Calculated properties

| Compound | Symmetry | System | Method | Remark | Result |
|---|---|---|---|---|---|
| Hf4N3 | R3m | - | MACE-MPA-0 (machine-learned potential) | - | cell volume per atom 13.3 Å³/atom |
| Hg<sub>2</sub>PBr (11-20) | R3m, rhombohedral | film thickness 4.3 Å | DFT-LDA | - | valence band maximum below the vacuum level 5.98 eV |
| wolframite indium niobate (001) | - | film thickness 10.3 Å | HSE03 | - | calculated minimum direct energy gap 3.892 eV |
| RuSe2 | Pnnm | - | HSE | - | calculated minimum direct energy gap 1.888 eV |
| VMoS<sub>2</sub>Se<sub>2</sub> | P3m1, trigonal | neutral vanadium vacancy defect (Va<sub>V</sub>), 24-site supercell | PBE+D3(BJ) | - | density of states within about 0.4 eV of the Fermi energy 0.286 states/eV per atom; spin polarization near the Fermi level -2.39 %; net magnetic moment of the simulation cell (spin only) 0.545 Bohr magnetons; largest local spin magnetic moment μ<sub>spin</sub> 0.217 Bohr magnetons |
| Ga2GeSiO7 | Cm | (010) surface, 12.2 Å film | GGA-PBE | - | average nearest-neighbor distance 1.742 Å; film thickness measured between the outermost atomic centers 11.24 Å; minimum interatomic distance 1.608 Å |
| B2 iron monoaluminide | - | - | PW91 | - | net magnetization 0.35 μB per atom |
| HgCdSe<sub>2</sub> | - | thin (11-20)-oriented layer, ≈9-Å-thick layer | GGA-PBE | - | lattice parameter a 7.202 Å; lattice constant b 7.643 Å; average nearest-neighbor distance 2.632 Å; height difference Δz between the highest and lowest atoms 7.012 Å |
| NaGe<sub>3</sub>P<sub>3</sub> | Pmc2<sub>1</sub>, orthorhombic | substitutional sulfur impurity at the phosphorus site (S<sub>P</sub>) (site 1 of 3), site fraction 1/12 | GGA-PBE | - | lattice parameter a 3.719 Å; lattice constant b 8.488 Å; c 10.46 Å; doped-site bond distance d<sub>avg</sub>, averaged over the 3 nearest neighbours 2.402 Å; relative change in volume per atom 0.403 % |
| GeSc<sub>2</sub>Te<sub>4</sub> | I-4m2, tetragonal | substitutional zinc impurity at the scandium site (Zn<sub>Sc</sub>) (site 2 of 2), site fraction 1/10 | GGA-PBE | - | doped-site bond distance d<sub>avg</sub>, averaged over the 6 nearest neighbours 2.960 Å |
| C16 Al<sub>2</sub>Cu | - | neutral interstitial nitrogen atom (N<sub>i</sub>), 24-atom host supercell, Cu-rich regime | GGA-PBE | - | defect formation energy -1.01 eV |
| InGaPAs (11-20) | P3m1, trigonal | film thickness 8.1 Å | GGA-PBEsol | - | average nearest-neighbor distance 2.407 Å; film thickness measured between the outermost atomic centers 6.628 Å; minimum interatomic distance 2.300 Å |
| Li<sub>2</sub>CuAgGa<sub>4</sub>S<sub>8</sub> | Amm2, orthorhombic | - | SevenNet-0 (machine-learned potential) | - | formation energy -0.77 eV per atom |
| K<sub>5</sub>Ba<sub>2</sub>Sb<sub>3</sub> | I4/mmm, tetragonal | - | DFT-LDA | - | cell volume per atom 40.6 Å³/atom |
| HfTiSi<sub>2</sub> (010) | Pmc2<sub>1</sub>, orthorhombic | film thickness 10.3 Å | GGA-PBE | - | average nearest-neighbor distance 2.520 Å; film thickness measured between the outermost atomic centers 9.352 Å; minimum interatomic distance 2.393 Å |
| AgCl4In | C2/m, #12 | nanosheet, 1L | PBE+D3(BJ) | - | cleavage energy 0.20 J/m² |
| SnSi4Ge5 | Imm2 | neutral Sn-on-Si antisite (site 1 of 4), 30-atom cell, from the pure elements | GGA-PBEsol | - | defect formation energy 0.15 eV |
| BiSb<sub>3</sub>Se<sub>2</sub>Te<sub>4</sub> | Cm, monoclinic | - | DFT-LDA | doubtful | directionally averaged hole effective mass (harmonic mean) 0.291 m₀ |
| WGeSi (110) | I4mm, tetragonal | film thickness 11.6 Å | r²SCAN | - | density of states within about 0.2 eV of the Fermi energy 0.570 states/eV per atom |
| Nb4TaC4N | Amm2 | - | PET-MAD-S 1.6 (machine-learned potential) | - | frequency of the highest optical mode at Γ in the computed cell 518.0 cm⁻¹; alloy formation enthalpy from the Amm2 parent compounds Nb<sub>4</sub>TaN<sub>5</sub> and Nb<sub>4</sub>TaC<sub>5</sub> -32.54 meV per atom |
| Ba<sub>2</sub>CuO<sub>3</sub> (001) | Immm, orthorhombic | film thickness 12.9 Å | PBEsol+U | doubtful: it includes the strain energy of another functional's geometry | surface energy 0.45 J/m² |
| W2Mo2SeSTe6 | Pm | - | GGA-PBEsol | doubtful: it includes the strain energy of another functional's geometry | formation energy -0.33 eV per atom |
| BaCaHfTiO6 | I-4 | - | r²SCAN | doubtful: it includes the strain energy of another functional's geometry | alloy formation enthalpy from the I-42m parent compounds BaCaTi<sub>2</sub>O<sub>6</sub> and BaCaHf<sub>2</sub>O<sub>6</sub> 5.916 meV per atom |
| KGdO<sub>2</sub> (11-20) | R-3m, rhombohedral | film thickness 5.2 Å | GGA-PBEsol | - | net magnetization 1.75 μB per atom |